Computed values

1. 4H-SiC (P63mc) with Sb on 1.56% of the Si sites (7.6×10²⁰ cm⁻³), periodic array of neutral dopants, site beside 4 C (hexagonal), at the undoped r2SCAN lattice, site symmetry 3m, no spin-orbit coupling: HSE06 on r2SCAN geometries (remark: this method missed its lab check; another form is close in energy, and other methods may prefer it) m*_opt (undoped host, rigid bands, same electron concentration) 0.412 m_e, unscreened plasma frequency ħω_p (rigid-band model of the undoped host, same electron density) 1.59 eV
2. Ir in Fm-3m, under a constant hydrostatic pressure of 8 GPa, in shear on (111) along [11-2], other stresses relaxed, stress and strain counted from the hydrostatic state: r²SCAN lowest phonon frequency at 7% shear strain (small-supercell wavevectors, translational modes excluded, negative if imaginary) 2.41 THz, lowest phonon frequency at 10.5% shear strain (small-supercell wavevectors, translational modes excluded, negative if imaginary) 1.03 THz
3. amorphous oxide with a metal composition of In:Ga:Zn = 2:3:1, In atom (with a share of the trapped electrons; neighbours O at 2.08, 2.15 and 2.20 Å; nearest metal Ga at 2.75 Å; 1.77 Å from the defect) at an O vacancy (charge 0; the missing O was bonded to 1 In and 3 Ga; nearest metals In at 1.8 Å, Ga at 2.0 Å, Ga at 2.3 Å, Ga at 2.3 Å and Zn at 3.5 Å): r2SCAN ΔSCF (remark: not checked against measurements; a learned potential made the glass) E_B(In 3d) − ⟨E_B(In 3d, defect-free film)⟩ -0.92 eV
4. gaseous OsO3F2⁻, doublet, anion of: difluorotrioxoosmium: ωB97X-D3(BJ) maximum Hirshfeld N_α − N_β on one O atom 0.32, Hirshfeld ρ_s per F atom 0.01
5. transition state of the gas-phase abstraction reaction between HfCl₄ and CH₃ to give HfCl₃ and CH₃Cl, reaction path with 2S+1 = 2: ωB97X-D3(BJ) distance between the Hf and Cl atoms of the bond being broken 2.39 angstrom, Mayer bond order of the breaking Hf–Cl bond 0.91, C···Cl separation in the nascent bond 1.97 angstrom, BO_Mayer(C–Cl) of the forming bond 0.62
6. wurtzite GaN, Al_Ga-Nᵢ, charge +1, spin 1, about Cs symmetry, nucleus: Ga with 4 N at 1.90 to 1.98 Å, 2.68 Å from the atom with the most spin: r2SCAN on HSE06 geometries ⁶⁹Ga quadrupole coupling constant 45.5 MHz, N↑ − N↓ in the atom's Voronoi cell 0.032 electrons
7. amorphous Al₂O₃ with 7.2 OH per 100 Å² of surface, Mo(CO)6 adsorbed on a full inhibitor layer of ethanethiol (bound by EtSH + OH* → C2H5S* + H2O; 4.5 per nm²), 1.11 nm² surface unit cell: r2SCAN+rVV10 (remark: not checked against measurements; one patch of a glass that a learned potential made; the slab has a lower form) molecular adsorption energy (negative if bound) -0.48 eV
8. 4H-SiC in No. 186, point defect Oᵢ, 4H polytype, charge -2, atom: O with 4 Si at 1.77 to 1.79 Å and 2 C at 2.31 Å, part of the defect: r2SCAN ΔSCF (remark: such values missed their lab check) O 1s binding energy minus that of oxygen substituting for carbon in charge state +2 -4.58 eV, initial-state term of ΔE_B(O 1s) (reference: O on the C site, defect charge +2) -5.44 eV, final-state contribution to the O 1s core-level shift relative to O on the C site in charge state +2 0.86 eV